Calculated properties

| Crystal | Space group | System | Functional | Surface energy σ [J m-2] |
|---|---|---|---|---|
| LuNi(010) surface | #62 | slab thickness = 8.0 Å | MACE-MPA-0 (machine-learned potential) | 1.18 |